Formula	Symmetry	Functional	Result
GaTeBr	P3m1, No. 156	r2SCAN+D4	exfoliation energy 13.9 meV/Å²
Ti3W3C2N4	P63/mmc	DFT-r2SCAN	atomic volume 9.9 A^3/atom